Calculated properties

formula; space group; case; functional; mean E_B(Ge 3d5/2) with the core hole included [eV]; maximum Ge 3d5/2 BE difference between sites [eV]
Ca2Ge4O9; P-1; element: Ge; r2SCAN, with a core hole; 29.52; 0.28